We ran r2SCAN meta-GGA on Sc2SiS [R-3m] and found that its V/N is 19 A^3/atom.